With transition-state theory on HSE06-D3(BJ)//r2SCAN+rVV10, we obtain for the reaction APTES → C9H22NO3Si* + H* (by N-H scission; APTES = (3-aminopropyl)triethoxysilane) on amorphous Al2O3 with 7.2 OH per nm² (1.11 nm² cell, gas at 10 Pa) (remark: r2SCAN+rVV10 missed its lab check on sticking probabilities; crowded by its periodic images; one patch of a glass that a learned potential made; the slab has a lower form; with estimated vibrations) a decadic logarithm of the rate coefficient in s⁻¹ for reaction out of the adsorbed state at 250 °C of -2.7.
Calculations on the reaction O-H* + Ti(NMe2)4 → O-Ti(NMe2)3* + HNMe2 (Ti(NMe2)4 = tetrakis(dimethylamido)titanium) at a full inhibitor layer of acetic acid (bound by AcOH + OH* → C2H3O2* + H2O; 3.4 per nm²) on amorphous SiO2 with 4.1 OH per nm² (1.45 nm² cell, gas at 10 Pa) with transition-state theory on rev-vdW-DF2//r2SCAN+rVV10 (remark: not checked against measurements; from a constrained structure, not a true saddle; one patch of a glass that a learned potential made; the slab has a lower form; with estimated vibrations) yield a decadic logarithm of the rate coefficient in s⁻¹ for reaction out of the adsorbed state at 250 °C of -0.2.
With transition-state theory on rev-vdW-DF2//r2SCAN+rVV10, we obtain for the reaction [C5HF6O2]* + HfCl4 → Cl* + [C5HF6O2]HfCl3 at a full inhibitor layer of hexafluoroacetylacetone (enol) (bound by Hhfac + NH2* → C5HO2F6* + NH3; 1.7 per nm²) on amorphous Si$_3$N$_4$ with 4.3×10¹⁴ cm⁻² NH$_2$ and 4.3×10¹⁴ cm⁻² NH (surface cell area 1.16 nm², p = 10 Pa) (remark: not checked against measurements; its edge-sharing tetrahedra may be unusually reactive; one patch of a glass that a learned potential made; the slab has a lower form; with estimated vibrations) a decadic logarithm of the rate coefficient in s⁻¹ for reaction out of the adsorbed state at 250 °C of -1.9.
Calculations on the reaction O-[C3H9Si]* + Ru(EtCp)2 → O-Ru(EtCp)* + [C3H9Si]EtCp (Ru(EtCp)2 = bis(ethylcyclopentadienyl)ruthenium) at a full inhibitor layer of (dimethylamino)trimethylsilane (bound by SiMe3(NMe2) + H* → SiC3H9* + C2H7N; 2.5 per nm²) on non-crystalline HfO$_2$ with 6.7 surface OH groups per square nanometer (surface cell area 1.19 nm², p = 10 Pa) with transition-state theory on HSE06-D3(BJ)//r2SCAN+rVV10 (remark: not checked against measurements; from a constrained structure, not a true saddle; one patch of a glass that a learned potential made; with estimated vibrations) yield a decadic logarithm of the rate coefficient in s⁻¹ for reaction out of the adsorbed state at 250 °C of -38.5.
With transition-state theory on rev-vdW-DF2//r2SCAN+rVV10, we obtain for the reaction [C5H14NSi]* + Hf(OtBu)4 → OtBu* + [C5H14NSi]Hf(OtBu)3* (Hf(OtBu)4 = tetrakis(tert-butoxo)hafnium) at a full inhibitor layer of (dimethylamino)trimethylsilane (bound by SiMe3(NMe2) → SiC5H14N* + ½ H2; 2.0 per nm²) on clean W(110) surface (surface cell area 1.48 nm², p = 10 Pa) (remark: not checked against measurements; from a constrained structure, not a true saddle; with estimated vibrations) a decadic logarithm of the rate coefficient in s⁻¹ for reaction out of the adsorbed state at 250 °C of -18.6.
With transition-state theory on rev-vdW-DF2//r2SCAN+rVV10, we obtain for the reaction Ru(tmm)(CO)3 → C7H5O3Ru* + H* (by C-H scission; Ru(tmm)(CO)3 = tricarbonyl(trimethylenemethane)ruthenium) at a full inhibitor layer of hexanethiol (bound by HexSH → C6H13S* + ½ H2; 5.7 per nm²) on bare Ru(0001) (1.57 nm² cell, gas at 10 Pa) (remark: not checked against measurements; from a constrained structure, not a true saddle; the inhibitors move aside, over an unknown barrier; with estimated vibrations) a decadic logarithm of the rate coefficient in s⁻¹ for reaction out of the adsorbed state at 250 °C of -26.8.